First-principles data

1. AgTeSe (space group R3m): r²SCAN+rVV10 selenium 4p occupation number per atom 4.5, Se 4p-band center vs. E_F (occupied states) -3.44 eV
2. KTlAgCl₄ (space group Cmcm): r²SCAN+rVV10 potassium 3p occupation number per atom 6.0, K 3p-band center vs. E_F (occupied states) -12.48 eV, thallium 6s occupation number per atom 1.9, Tl 6s-band center vs. E_F (occupied states) -3.51 eV, thallium 6p occupation number per atom 0.7, silver 4d occupation number per atom 9.5